compound  space group  case  functional  remark  result
monoclinic yttrium niobate (YNbO₄)  P2/c, monoclinic  neutral Nb antisite on the Y site, 24-atom cell, from the pure elements  MACE-MPA-0 (machine-learned potential)  -  formation enthalpy 4.66 eV
tetragonal Fe₇Si  I4/mmm, tetragonal  -  PET-OMat-S (machine-learned potential)  -  cell volume per atom 11.2 Å³/atom
hexagonal NaCaLuH₆  P6̄, hexagonal  neutral Na antisite on the Ca site, 54-atom cell, from the pure elements  r²SCAN  -  formation enthalpy 3.89 eV
(112̄0) trigonal CsGeBiBr₆ surface  P312, trigonal  10.9 Å film  WC  doubtful: it includes the strain energy of another functional's geometry  surface energy 0.20 J/m²
monoclinic BaIn₃Bi₂  C2/m, monoclinic  -  v2-sregTM  -  density of states within about 0.4 eV of the Fermi energy 0.409 states/eV per atom
orthorhombic Al₅NP₄  Imm2, orthorhombic  -  r²SCAN  -  hole effective mass mh* harmonically averaged over directions 0.438 m₀
tetragonal cobalt distannide (CoSn₂)  I4/mcm, tetragonal  Pd substitutional on Co, 1 in 8  HISS  -  density of states within about 0.4 eV of the Fermi energy 0.317 states/eV per atom
monoclinic Sr₄PBr₅  C2/m, monoclinic  -  HSE06  -  theoretical VBM–CBM gap 2.92 eV